Calculated properties

compound, symmetry, case, functional, remark, result
tetragonal Al4Mg8Ba, I4/mmm, "neutral barium interstitial (Ba_i), 52-atom host supercell", HISS, -, density of states within about 0.4 eV of the Fermi energy 0.346 states/eV per atom
Rh3Cu3Ag, Cmcm, -, DFT (r2SCAN), -, density of states within about 0.4 eV of the Fermi energy 0.927 states/eV per atom; ΔE_mix vs. I4/mmm Rh3Cu4 and I4/mmm Rh3Ag4 34.32 meV atom⁻¹
orthorhombic Al6CuPt, Pmmm, "neutral copper vacancy defect (Vac_Cu), 32-atom host supercell", MS2, -, density of states within about 0.4 eV of the Fermi energy 0.384 states/eV per atom
La4GeP2Se, P2/m, -, DFT (PBEsol), -, density of states within about 0.4 eV of the Fermi energy 0.343 states/eV per atom
orthorhombic Ni2CaO5, Pmmn, -, DFT (r2SCAN), -, density of states within about 0.4 eV of the Fermi energy 0.236 states/eV per atom; spin polarization P close to the Fermi level 25.34 %; largest local magnetic moment (spin contribution) 0.843 μB
SnSTe, R3m, -, r²SCAN+SOC, -, density of states within about 0.4 eV of the Fermi energy 0.226 states/eV per atom
tetragonal AlBa3O5, I4/mcm, "zinc-for-aluminum substitution (Zn_Al), sublattice concentration 1/8", DFT (PBEsol), -, density of states within about 0.4 eV of the Fermi energy 0.860 states/eV per atom
rhombohedral AgPt4, R-3m, -, hybrid DFT (HSE06), -, density of states within about 0.4 eV of the Fermi energy 0.882 states/eV per atom
monoclinic Au2MgSrGe2, C2/m, "lithium-for-gold substitution (Li_Au), sublattice concentration 1/8", vdW-DF2, doubtful, density of states within about 0.4 eV of the Fermi energy 0.417 states/eV per atom
tetragonal Ti2WHfO8, P-4m2, "nitrogen-for-oxygen substitution (N_O) (next to 1 Ti and 2 W), N doping level: 12.5%", TM, -, density of states within about 0.4 eV of the Fermi energy 0.394 states/eV per atom
tetragonal Ge3C2, I-4m2, "neutral germanium vacancy defect (Vac_Ge) (site 1 of 4), 50-atom host supercell", r²SCAN+SOC, -, density of states within about 0.4 eV of the Fermi energy 0.168 states/eV per atom
trigonal Ga3PdRh2Sc3, P31m, "neutral gallium vacancy defect (Vac_Ga), 27-atom host supercell", hybrid DFT (HSE06), -, density of states within about 0.4 eV of the Fermi energy 0.510 states/eV per atom
tetragonal Pt3TaMg2, P4/mmm, "cadmium-for-magnesium substitution (Cd_Mg), sublattice concentration 1/8", DFT (PBEsol), -, density of states within about 0.4 eV of the Fermi energy 0.423 states/eV per atom
YCu3Al2, Cmcm, -, vdW-DF2, -, density of states within about 0.4 eV of the Fermi energy 0.435 states/eV per atom
orthorhombic Al6Co5Fe, Cmmm, -, r²SCAN+rVV10, -, density of states within about 0.4 eV of the Fermi energy 0.281 states/eV per atom
rhombohedral TiHf5N6, R32, -, vdW-DF2, -, density of states within about 0.4 eV of the Fermi energy 0.294 states/eV per atom
orthorhombic RuUB4, Cmmm, "neutral boron vacancy defect (Vac_B) (site 3 of 3), 24-atom host supercell", hybrid DFT (HSE06), -, density of states within about 0.4 eV of the Fermi energy 0.448 states/eV per atom
Pt4S4Se3Te, Pm, "Cl substituting for S (site 3 of 4), 1 in 8", rVV10, -, density of states within about 0.4 eV of the Fermi energy 0.306 states/eV per atom
monoclinic Mo2Cr3V4, Cm, -, DFT (r2SCAN), -, density of states within about 0.4 eV of the Fermi energy 0.740 states/eV per atom; ΔE_mix vs. C2/m V4Mo5 and C2/m V4Cr5 30.09 meV atom⁻¹
cubic Al3MnLa, Pm-3m, -, AM05, -, density of states within about 0.4 eV of the Fermi energy 0.384 states/eV per atom
tetragonal Pd6NbMg, P4/mmm, "scandium-for-niobium substitution (Sc_Nb), sublattice concentration 1/4", SG4, -, density of states within about 0.4 eV of the Fermi energy 0.667 states/eV per atom
monoclinic ordered Ta0.5Nb0.5CrMo4, C2/m, -, hybrid DFT (HSE06), -, density of states within about 0.4 eV of the Fermi energy 0.439 states/eV per atom; arithmetic mean of the Voigt and Reuss shear moduli 118.2 GPa; Young's modulus E in the Hill approximation 308.6 GPa; ω_max(Γ) of the simulation cell 298.7 1/cm; ΔE_mix vs. Cmmm NbCrMo4 and Cmmm TaCrMo4 0.003 meV atom⁻¹; ν_VRH 0.306
trigonal Nb4Ta4CN3, P3m1, "neutral nitrogen vacancy defect (Vac_N) (site 1 of 3), 48-atom host supercell", hybrid DFT (HSE06), -, density of states within about 0.4 eV of the Fermi energy 0.382 states/eV per atom
PdRhSe3, R-3, "Sc substituting for Rh, 1 in 6", hybrid DFT (HSE06), -, density of states within about 0.4 eV of the Fermi energy 0.434 states/eV per atom